First-principles data

spin-polarised G₀W₀@r2SCAN (with PBE+U's spin-orbit coupling added) gives CaMn2As2 (P-3m1) (start: r²SCAN) a QP gap E_g (G0W0/r2SCAN, with spin-orbit interaction) of 0.85 eV, an exchange splitting of the conduction band edge from G0W0 on top of r2SCAN including spin-orbit coupling of 0.00 eV and an energy of the lowest unoccupied d level above the conduction band minimum (G0W0 on r2SCAN, with SOC) of 0.00 eV.